Computed values

La10Si8O3(10-10)/Rh(111) / r2SCAN+rVV10 / W_sep 3.74 J m⁻² / shortest film–substrate distance 2.34 angstrom / contact potential difference Φ(La10Si8O3) − Φ(Rh) -2.21 eV
YAs/Cd2SeTe(110) Schottky junction / r2SCAN with HSE06 band edges (remark: this method failed a lab check: a barrier's change between two contacts on one III–V crystal; this method failed a lab check: a barrier's change between two nitrides or other such compounds on Si or Ge) / n-type barrier height -0.240 eV / p-type barrier height 1.34 eV
LiC(011)/CaS(100) heterointerface / r2SCAN+rVV10 with HSE06 band edges / band offset VBM(LiC) − VBM(CaS) -1.08 eV / band offset CBM(LiC) − CBM(CaS) 0.171 eV
P3121 Te(10-10) on P4/nmm LaSF(001) / r2SCAN+rVV10 with HSE06 band edges / band offset VBM(Te) − VBM(LaSF) 2.23 eV / band offset CBM(Te) − CBM(LaSF) 0.289 eV
MgCrO4 (space group Cmcm) / r2SCAN+rVV10 / volumetric mass density 3.28 g cm⁻³ / energy relative to competing phases -100 meV per atom / cohesive energy Ec 5.14 eV per atom
LiOH(001)/Sr2Ge(100) heterointerface / r2SCAN+rVV10 with HSE06 band edges / band offset VBM(LiOH) − VBM(Sr2Ge) -5.34 eV / band offset CBM(LiOH) − CBM(Sr2Ge) 0.0595 eV
R3m CsGeI3(11-20) on Fd-3m Si(100) / r2SCAN+rVV10 / shortest film–substrate distance 2.44 angstrom / interface dipole Δ 0.160 eV
In0.25Al0.125Ga0.625As/GaAs0.75Sb0.25 on GaAs(001) / HSE06 + spin-orbit coupling / band offset CBM(GaAs0.75Sb0.25) − CBM(In0.25Al0.125Ga0.625As) 0.139 eV / band offset VBM(In0.25Al0.125Ga0.625As) − VBM(GaAs0.75Sb0.25) -0.353 eV / calculated bandgap of In0.25Al0.125Ga0.625As 1.16 eV / calculated bandgap of GaAs0.75Sb0.25 0.941 eV
β-Al0.25In0.25Ga1.5O3–β-Al0.25Ga1.75O3 heterointerface, coherently strained to (−201)-oriented β-Al0.25In0.25Ga1.5O3 / a dielectric-dependent hybrid + spin-orbit coupling / band offset CBM(β-Al0.25Ga1.75O3) − CBM(β-Al0.25In0.25Ga1.5O3) 0.00870 eV / calculated bandgap of β-Al0.25In0.25Ga1.5O3 4.95 eV / calculated bandgap of β-Al0.25Ga1.75O3 5.05 eV
P63/mmc Mo2GaC(0001) on R-3 CrCl3(0001) / r2SCAN+rVV10 (remark: this method failed a lab check: work of separation) / W_sep 1.33 J m⁻²
SrH2(001)/TiO2(110) [P42/mnm] / r2SCAN+rVV10 / W_sep 1.01 J m⁻² / shortest film–substrate distance 1.84 angstrom / interface dipole Δ -1.75 eV
RuSb2(010)/YCuS2(100) / r2SCAN+rVV10 / W_sep 0.374 J m⁻² / shortest film–substrate distance 2.60 angstrom / interface dipole Δ 0.257 eV
Pna21 MgGeN2(010) on Fd-3m Si(110) / r2SCAN+rVV10 with HSE06 band edges / band offset VBM(MgGeN2) − VBM(Si) -2.18 eV / band offset CBM(MgGeN2) − CBM(Si) 0.872 eV
amorphous P0.6Al0.4O2.1 on 4H-SiC / DFT (r2SCAN) (remark: a learned potential made the glass) / density ρ of the insulating film 2.14 g cm⁻³ / ion-clamped dielectric constant of the insulator 2.07
Ir(001) deposited on ZrO2(101) (tetragonal zirconia structure) / r2SCAN+rVV10 with HSE06 band edges / n-type barrier height 2.35 eV
P63/mmc Pt2Si3(0001) on R-3m SrZrN2(10-14) / r2SCAN+rVV10 with HSE06 band edges (remark: this method failed a lab check: a barrier's change between two metals on one substrate) / n-type barrier height -0.312 eV / p-type barrier height 1.46 eV
NbSe3(10-2)/RbNdS2(0001) interface / r2SCAN+rVV10 with HSE06 band edges (remark: this method failed a lab check: a barrier's change between two metals on one substrate; 4f levels left out) / n-type barrier height 2.78 eV / p-type barrier height 0.292 eV
Fm-3m Fe3Si(111) on P-3m1 AgScSe2(0001) / r2SCAN+rVV10 with HSE06 band edges (remark: this method failed a lab check: a barrier's change between two metals on one substrate) / n-type barrier height 0.239 eV / p-type barrier height 1.11 eV
Ar(110)/RuSi(110) heterointerface / r2SCAN+rVV10 with HSE06 band edges / band offset VBM(Ar) − VBM(RuSi) -5.63 eV / band offset CBM(Ar) − CBM(RuSi) 4.09 eV
Fm-3m PtIn2(110) on Pbam Bi2Al4O9(010) / r2SCAN+rVV10 / shortest film–substrate distance 2.25 angstrom / interface dipole Δ 0.883 eV
F-43m ZrCoBi(110) on F-43m InP(110) / r2SCAN+rVV10 with HSE06 band edges / band offset VBM(ZrCoBi) − VBM(InP) 0.883 eV / band offset CBM(ZrCoBi) − CBM(InP) 0.796 eV
SnS(100)/MoSe2(0001) / r2SCAN+rVV10 / W_sep 0.409 J m⁻² / shortest film–substrate distance 3.43 angstrom / interface dipole Δ -0.236 eV
MoSi2(110)/Pr2O2Te(103), lattice match 2 / r2SCAN+rVV10 (remark: this method failed a lab check: work of separation) / W_sep 1.35 J m⁻²
Nd2O2Se(01-11)/CuGaS2(101) / r2SCAN+rVV10 / W_sep 0.597 J m⁻² / shortest film–substrate distance 1.95 angstrom / interface dipole Δ -0.520 eV
monolayer WSe2 on Nb(110) / r2SCAN+rVV10 with HSE06 band edges (remark: this method failed a lab check: a barrier's change between two contacts, against spectra) / n-type barrier height 0.731 eV / p-type barrier height 1.02 eV
ZnC4O4·2H2O (space group C2/c) / a fit to the RPA's screening (on r2SCAN's bands) / inverse screening length 1.35 Å⁻¹
Cu3VSe4(110)/La2Hf2O7(110) / r2SCAN+rVV10 / W_sep 0.692 J m⁻² / shortest film–substrate distance 1.88 angstrom / interface dipole Δ 1.96 eV
Ti2O(01-11)/CuCl(110) interface / r2SCAN+rVV10 with HSE06 band edges (remark: this method failed a lab check: a barrier's change between two metals on one substrate) / n-type barrier height 1.42 eV / p-type barrier height 0.947 eV
Pm-3m K3AuO(110) on R-3m B(01-12) / r2SCAN+rVV10 / W_sep 0.795 J m⁻² / shortest film–substrate distance 2.12 angstrom / interface dipole Δ -3.48 eV
CrB4(101)/Cr5B3(001) / r2SCAN+rVV10 / W_sep 5.76 J m⁻² / shortest film–substrate distance 2.05 angstrom / contact potential difference Φ(CrB4) − Φ(Cr5B3) 0.943 eV
YMg(110)/Y2O3(110) interface / r2SCAN+rVV10 with HSE06 band edges (remark: this method failed a lab check: a barrier's change between two metals on one substrate) / n-type barrier height 0.908 eV / p-type barrier height 4.77 eV
P63/mcm Hf5Al3N(0001) on Fddd RuGa2(001) / r2SCAN+rVV10 / shortest film–substrate distance 2.47 angstrom / interface dipole Δ 0.0551 eV